{"formula": "marcasite-type RuP2", "sg": "Pnnm, No. 58", "case": "(110) slab, 7.7 Å film", "xc": "PBEsol", "work function [eV]": 4.9}
{"formula": "Mg2CdZnO4", "sg": "R-3m, No. 166", "xc": "PBEsol", "energy of formation [eV/atom]": -2.0}
{"formula": "CoFe", "case": "(110) film, about 10 Å thick", "xc": "PBE", "work function [eV]": 4.9}
{"formula": "CdZn2S2Se", "sg": "I-4m2, No. 119", "case": "(100) slab, 5.9 Å film", "xc": "HSE06@PBE", "ionization energy [eV]": 6.4}
{"formula": "Mg3Zn5O8", "sg": "Pm", "xc": "HSE06@PBE", "calculated widest gap near the Fermi level [eV]": 3.258, "calculated gap between filled and empty levels [eV]": 3.258}
{"formula": "Al3B5N8", "sg": "Cm, No. 8", "case": "Ge_Al (site 1 of 3), 1 in 6", "xc": "PBEsol+D3", "remark": "doubtful: it includes the strain energy of another functional's geometry", "substitution energy [eV]": 3.9}
{"formula": "zinc blende CdS", "case": "(110) slab, 6.2 Å film", "xc": "LDA", "electron affinity [eV]": 4.5, "lab value": "CdS (P63mc): electron affinity 4.5 eV (n-type)"}
{"formula": "WSeS", "sg": "P-6m2, No. 187", "case": "Cl_S, 1 in 8", "xc": "PBE+D3(BJ)", "lattice constant a [Å]": 3.218, "lattice constant c [Å]": 12.48, "mean distance from the doped site to its 3 nearest neighbours [Å]": 2.537, "change in volume per atom [%]": 0.300}